| crystal | space group | functional | spectral reflectance R(λ) at 450 nm [%] | spectral reflectance R(λ) at 550 nm [%] | spectral reflectance R(λ) at 633 nm [%] | spectral reflectance R(λ) at 650 nm [%] |
|---|---|---|---|---|---|---|
| Ca2Pt4AgGa3 | P-4m2 | r²SCAN | 53 | 60 | 62 | 62 |
| CuAu-I-type MnPd | - | r²SCAN | 68 | 67 | 61 | 61 |
| MgRuRhSn | F-43m | r²SCAN | 43 | 47 | 48 | 48 |
| La4PdAl12 | Im-3m | r²SCAN | 61 | 63 | 60 | 60 |
| Nb4NiGe | P4/mcc | r²SCAN | 53 | 57 | 60 | 60 |
| Mn3Ga | Fm-3m | r²SCAN | 43 | 35 | 40 | 41 |
| CaCu5 | P6/mmm | r²SCAN | 56 | 64 | 65 | 69 |
| Hf3TiAs4 | P3m1 | r²SCAN | 39 | 46 | 52 | 53 |
| MgPd6Zn | P4/mmm | r²SCAN | 64 | 60 | 58 | 59 |
| LaCo2Si | P63/mmc | r²SCAN | 47 | 51 | 57 | 56 |
| SrPd6Pt6 | Immm | r²SCAN | 60 | 64 | 67 | 69 |
| MgCd | Pmma | r²SCAN | 84 | 87 | 84 | 83 |
| RhPt2Zn | P4/mmm | r²SCAN | 62 | 65 | 65 | 65 |
| BaAu4As3 | P4/mmm | r²SCAN | 52 | 53 | 51 | 51 |
| Pd8Bi2S | Immm | r²SCAN | 46 | 55 | 60 | 60 |
| NdAgSn | P6_3mc | r²SCAN | 45 | 53 | 56 | 57 |
| IrPt5Zn6 | P2/m | r²SCAN | 51 | 57 | 60 | 61 |
| ZnAl2 | P-3m1 | r²SCAN | 87 | 85 | 86 | 86 |
| ZrPdAl2 | Pnma | r²SCAN | 54 | 56 | 58 | 59 |
| MgRh3In2 | Cmmm | r²SCAN | 49 | 54 | 55 | 55 |
| Ca2RhPt3Sb4 | P-4m2 | r²SCAN | 38 | 44 | 52 | 54 |
| Co5Al3 | Cmmm | r²SCAN | 46 | 48 | 59 | 62 |
| La3Pd2Sn4 | C2/m | r²SCAN | 46 | 48 | 48 | 48 |
| Sr2Tc2Ge2N | C2/m | r²SCAN | 42 | 44 | 46 | 46 |
| RaAsF | Cmcm | r2SCAN+rVV10 | 15 | 11 | 36 | 37 |
| HfTiZn | P4/mmm | r²SCAN | 55 | 59 | 55 | 53 |
| USbS | P4/nmm | r²SCAN | 34 | 36 | 43 | 45 |
| LaRh2Si | Cmcm | r²SCAN | 51 | 51 | 52 | 53 |
| HfTiCu3 | P4/nmm | r²SCAN | 49 | 53 | 57 | 57 |
| V6Au | R-3 | r²SCAN | 55 | 57 | 59 | 60 |
| Cu2AgAu | Cm | r²SCAN | 55 | 66 | 75 | 78 |
| ScHf2Sb | Cmcm | r²SCAN | 44 | 42 | 48 | 48 |